Calculated properties

At the r2SCAN meta-GGA level, an In atom (bonded to 5 O; to 6 O without the defect; 2.65 Å from the defect) at an O vacancy with one H 2.7 Å away (charge -1; as H on metal; the missing O was bonded to 1 Ga and 2 Zn; the metals nearest to the vacant site are Ga at 1.4 Å, Zn at 1.8 Å, Ga at 2.9 Å, Zn at 3.4 Å and Ga at 3.7 Å) in amorphous InGaZnO4 of low density (5.53 g/cm³) (remark: such values missed their lab check, which had only other elements; a learned potential made the glass; metals trap two of the electrons, and in HSE06 such forms are almost never as stable as charge +1) shows a C_Q(¹¹⁵In) of -302 MHz and an electric-field-gradient (EFG) asymmetry η of 0.53.
At the LAK on r2SCAN geometries level, an In atom (bonded to 6 O at 2.11 to 2.31 Å) in amorphous In-Zn oxide (In:Zn = 5:1) (defect-free, quenched sample 5) (remark: such values missed their lab check, which had only other elements; a learned potential made the glass; the sign means little, as η is near 1) shows a C_Q(¹¹⁵In) of -159 MHz.
According to HSE06 on r2SCAN geometries, an In atom (bonded to 6 O; to 5 O without the defect; 3.40 Å from the defect) at an O vacancy holding one H (charge +1; as H on metal; the missing O was bonded to 1 In and 2 Zn; nearest metals Zn at 1.9 Å, In at 1.9 Å, Zn at 2.4 Å, In at 3.4 Å and In at 3.5 Å) in a-In-Zn-O (cation ratio In:Zn = 2:1) (remark: such values missed their lab check, which had only other elements; a learned potential made the glass) has a C_Q(¹¹⁵In) of -274 MHz.
According to r2SCAN meta-GGA, an In atom (bonded to 5 O; 2.92 Å from the defect) at an O vacancy holding one H (charge +1; as H on metal; the missing O was bonded to 1 In and 2 Ga; nearest metals Ga at 1.9 Å, Ga at 2.5 Å, In at 2.6 Å, In at 2.9 Å and Ga at 3.6 Å) in amorphous In-Ga oxide (In:Ga = 2:1) (remark: such values missed their lab check, which had only other elements; a learned potential made the glass; the sign means little, as η is near 1) has a C_Q(¹¹⁵In) of 234 MHz and an electric-field-gradient (EFG) asymmetry η of 0.97.
According to HSE06 on r2SCAN geometries, an In atom (bonded to 6 O; 3.25 Å from the defect) at an O vacancy holding one H (charge -1; as H on metal; the missing O was bonded to 1 In and 3 Ga; nearest metals Ga at 1.7 Å, Ga at 1.9 Å, Ga at 2.2 Å, In at 2.5 Å and Ga at 3.4 Å) in a-In-Ga-O (cation ratio In:Ga = 1:2) (remark: such values missed their lab check, which had only other elements; a learned potential made the glass; it may ionize in a larger cell; metals trap two of the electrons, and in HSE06 such forms are almost never as stable as charge +1) has a C_Q(¹¹⁵In) of -179 MHz.
At the LAK on r2SCAN geometries level, an In atom (bonded to 5 O at 2.00 to 2.24 Å) in amorphous In-Ga-Zn-O (In:Ga:Zn = 3:2:1) (defect-free, quenched sample 6) (remark: such values missed their lab check, which had only other elements; a learned potential made the glass) shows a C_Q(¹¹⁵In) of -346 MHz.
At the r2SCAN meta-GGA level, an In atom (with a share of the trapped electrons; neighbours O at 2.08, 2.09, 2.15 and 2.47 Å; nearest metal In at 2.82 Å; 4.18 Å from the defect) at interstitial H (charge -1; as a hydroxyl; nearest metals In at 2.5 Å, In at 2.6 Å, In at 2.8 Å, In at 2.9 Å and In at 3.3 Å) in amorphous form of In$_{2}$O$_{3}$ (remark: such values missed their lab check, which had only other elements; a learned potential made the glass; it may ionize in a larger cell; metals trap two of the electrons, and in HSE06 such forms are almost never as stable as charge +1; the sign means little, as η is near 1) shows a C_Q(¹¹⁵In) of 178 MHz and an electric-field-gradient (EFG) asymmetry η of 0.76.
At the r2SCAN meta-GGA level, an In atom (bonded to 7 O; 3.90 Å from the defect) at an O vacancy holding one H (charge -1; as H on metal; the missing O was bonded to 1 In, 2 Ga and 1 Zn; nearest metals Ga at 1.6 Å, Ga at 1.6 Å, Zn at 2.1 Å, In at 2.1 Å and In at 3.7 Å) in amorphous In-Ga-Zn-O (In:Ga:Zn = 2:1:1) (remark: such values missed their lab check, which had only other elements; a learned potential made the glass; it may ionize in a larger cell; metals trap two of the electrons, and in HSE06 such forms are almost never as stable as charge +1) shows a C_Q(¹¹⁵In) of -334 MHz and an electric-field-gradient (EFG) asymmetry η of 0.83.
At the LAK on r2SCAN geometries level, an In atom (with a share of the trapped electrons; neighbours O at 2.02, 2.06 and 2.16 Å; nearest metal Zn at 2.70 Å; 1.62 Å from the defect) at an O vacancy (charge 0; the missing O was bonded to 1 In, 1 Ga and 1 Zn; nearest metals Ga at 1.6 Å, In at 1.6 Å, Zn at 2.0 Å, In at 3.3 Å and Zn at 3.4 Å) in amorphous In-Ga-Zn-O (In:Ga:Zn = 2:1:2) (remark: such values missed their lab check, which had only other elements; a learned potential made the glass; the sign means little, as η is near 1) shows a C_Q(¹¹⁵In) of 265 MHz and an electric-field-gradient (EFG) asymmetry η of 0.97.
At the r2SCAN meta-GGA level, an In atom (bonded to 5 O; 3.10 Å from the defect) at an O vacancy holding one H (charge -1; as H on metal; the missing O was bonded to 1 In, 1 Ga and 1 Zn; nearest metals In at 1.8 Å, Zn at 2.1 Å, Ga at 2.3 Å, In at 3.2 Å and In at 3.3 Å) in amorphous In-Ga-Zn-O (In:Ga:Zn = 2:3:1) (remark: such values missed their lab check, which had only other elements; a learned potential made the glass; it may ionize in a larger cell; metals trap two of the electrons, and in HSE06 such forms are almost never as stable as charge +1; includes a lasting rearrangement of the glass; the sign means little, as η is near 1) shows a C_Q(¹¹⁵In) of -161 MHz and an electric-field-gradient (EFG) asymmetry η of 0.94.
According to r2SCAN with semicore states, an In atom (bonded to 5 O at 2.04 to 2.30 Å) in a-In-Ga-O (cation ratio In:Ga = 3:1) (defect-free, quenched sample 6) (remark: such values missed their lab check, which had only other elements; a learned potential made the glass) has a C_Q(¹¹⁵In) of -205 MHz.
According to LAK on r2SCAN geometries, an In atom (bonded to 6 O; 3.53 Å from the defect) at an O vacancy holding one H (charge -1; as H on metal; the missing O was bonded to 2 In, 1 Ga and 1 Zn; nearest metals In at 1.8 Å, In at 2.2 Å, Ga at 2.4 Å, Zn at 2.8 Å and Zn at 3.4 Å) in amorphous In-Ga-Zn-O (In:Ga:Zn = 2:1:3) (remark: such values missed their lab check, which had only other elements; a learned potential made the glass; it may ionize in a larger cell; metals trap two of the electrons, and in HSE06 such forms are almost never as stable as charge +1; includes a lasting rearrangement of the glass) has a C_Q(¹¹⁵In) of -273 MHz.